DFT results

OH-terminated α-cristobalite SiO2(101), 4.9 single SiOH/nm², reaction O-H* + Mn(EtCp)2 → O-Mn(EtCp)* + EtCpH (first ligand exchange), 1.63 nm² cell / r2SCAN+rVV10 (remark: this method missed its lab check on barriers; a higher saddle may lie on the way; a spin crossing wasn't calculated; the gas's spin state is unsure) / ETS − E(separated reactants): -0.68 eV